DFT results

According to BEEF-vdW against the same mixture relaxed again, trigonal AlSiCN in No. 156 (compare: mixture) has a BEEF-vdW energy relative to the mixture of competing phases of 41 meV atom⁻¹.

According to BEEF-vdW against the same mixture relaxed again, rhombohedral SrZr(BO$_3$)$_2$ in No. 148 (compare: mixture) has a BEEF-vdW energy relative to the mixture of competing phases of -47 meV atom⁻¹.